DFT results

tetragonal NbFePd6 [No. 123]; r²SCAN; E_f: -0.31 eV/atom
tetragonal NiRu2Pt2 [No. 139]; r²SCAN; d ln μ/d ln V of the magnetic moment μ: 1.82; bulk modulus B: 270 GPa
tetragonal Mn4FeAl5 [No. 123]; r²SCAN; volume per atom: 13.7 Å^3/atom
V4MoPt5 [P4/mmm]; r²SCAN; d ln μ/d ln V of the magnetic moment μ: 6.12; bulk modulus B: 210 GPa